First-principles data

Compound, Space group, Case, Theory, Remark, Result
CoSb3 skutterudite, -, "Ni substitutional on Co, 12.5% Ni doping", PBE, -, unit-cell edge length a 9.137 Å; mean distance between the dopant and its 6 nearest neighbours 2.574 Å; per-atom volume change ΔV/V0 0.850 %
Cd8SeS3Te4, P3m1, -, PBEsol+D3, doubtful: it includes the strain energy of another functional's geometry, ΔH_mix relative to Cd2SeTe (P3m1) and Cd2STe (P3m1) -0.155 meV atom⁻¹
WSiC2, "R3m, rhombohedral", "B substitutional on Si, site fraction 1/7", r²SCAN+SOC, doubtful: it includes the strain energy of another functional's geometry, ΔE_sub 1.28 eV
Hf2Nb2C2PN, I4/mmm, -, PBE, doubtful: it includes the strain energy of another functional's geometry, ΔH_mix relative to HfNbCN (P4/mmm) and HfNbCP (P4/mmm) 54.24 meV atom⁻¹